tetragonal Y5SiSe4 (I4/m) by MACE-MPA-0 (machine-learned potential) → volume 24.3 A^3/atom